We ran r2SCAN+SOC on Ba$_3$CoN$_2$F (space group P4/mmm) and found that its MAE density is -0.024 MJ/m³ and its magnetocrystalline energy is -0.022 meV per magnetic atom.

We ran r2SCAN+SOC on Sc$_2$FeRu$_3$ (space group R$\bar{3}$m) and found that its MAE density is -1.20 MJ/m³ and its magnetocrystalline energy is -0.71 meV per magnetic atom.